DFT results

Q: What does optB88-vdW give for Zr3N2 (R-3c, #167)?
A: The near-Fermi-level density of states (DOS, window half-width ≈ 0.4 eV) is 0.515 states/eV per atom.